First-principles data

Crystal	Symmetry	Method	Result
Fe5Mn2O12	P1	r2SCAN+U	largest atomic moment 3.93 μB; magnetisation 0.00 T; lead of parallel spins over the best other order -138 meV per magnetic atom
Tc2WC3	P-62m	r2SCAN	shear modulus 262 GPa; Young's modulus 644 GPa